DFT results

Crystal, System, Functional, Remark, Result
wurtzite GaN with Sb on 33.3% of the cation sites, "stress-free, one quasi-random Ga32Sb16N48 cell", PBEsol, the same calculation in HSE06 missed its lab check, computed Eg (counting any defect levels) 0.67 eV
gas-phase reaction Ge(CF3)Cl3 → Ge(CF3)Cl2 + Cl, -, CCSD(T)//PBE0-D3(BJ), -, enthalpy of bond dissociation at 298 K 382.4 kJ/mol